First-principles data

Calculations on a substitutional platinum atom in diamond cubic Si (Fd-3m) (charge -1, spin 1/2, about C1 symmetry, nucleus: Si with 1 Pt at 2.32 Å and 3 Si at 2.34 to 2.40 Å, 2.32 Å from the atom with the most spin) with PBEsol on HSE06 geometries (remark: not the lowest state that a search found; the ground state is unsure) yield an integrated spin magnetization in the atom's Voronoi volume of 0.079 electrons.